Computed values

H_i in low-density a-InGaZnO4 (ρ = 5.24 g/cm³), sample #1, 168 atoms by r²SCAN + transition-state theory (remark: a learned potential made the glass; not checked against measurements) → ratio of the proton's diffusivity to the deuteron's (at 100 °C) 4.1, ratio of the proton's diffusivity to the deuteron's (at 200 °C) 2.8, ratio of the proton's diffusivity to the deuteron's (at 300 °C) 2.2, ratio of the proton's diffusivity to the deuteron's (at 400 °C) 1.9
thermal ALD of CuAl on Al/Cu-terminated η2-CuAl(001) (axes b < c < a) from [Cu(iPr-amd)]2, then Al(CH3)3, doses: 10 Pa for 2 s then 100 Pa for 10 s, with 5 s purges, iPr-amd: N,N'-diisopropylacetamidinate by a mean-field microkinetic model on rev-vdW-DF2 (worse than guessing on published processes) (remark: this model missed its lab check; growth from the precursor alone may be false; the precursor already loosens a ligand as it lands; the model has no sink for the precursor's carbon, so any that stays limits growth; saturation is unsure, as dense layers rebuild the surface; the cycles deposit an excess of the co-reactant's metal, with solid C favoured; the co-reactant alone keeps depositing its own metal) → net Al growth per cycle (400 °C) 3.6 atoms/nm², net Cu growth per cycle (400 °C) 0.00 atoms/nm²
8-formula-unit BaZrO3 perovskite supercell with 4 Sn substituted for Zr, one SQS supercell relaxed to zero stress, P42/mmc symmetry by r²SCAN+rVV10 (remark: not checked against measurements) → mean bond length of Ba 2.940 Å, shortest bond of Ba 2.918 Å, effective coordination number of Ba 12.0, largest displacement of Ba from its ideal site 0.02 Å, mean bond length of Zr 2.088 Å, shortest bond of Zr 2.074 Å
F-modified Ge(100) (9.4 F atoms/nm² added to the clean p(2×2) buckled-dimer surface), recoil ejection of F from the surface, 5.41 eV F recoil perpendicular to and away from the surface, outermost site, 1 F–Ge surface bond, cell area 1.28 nm², 0 K, one run by r²SCAN molecular dynamics → kinetic energy of the F along the normal (at 7.73 fs) 3.72 eV, kinetic energy of the F along the normal (at 17.74 fs) 1.96 eV, kinetic energy of the F along the normal (at 31.65 fs) 1.04 eV, kinetic energy of the F along the normal (at 46.77 fs) 0.68 eV, kinetic energy of the F along the normal (at 69.65 fs) 0.47 eV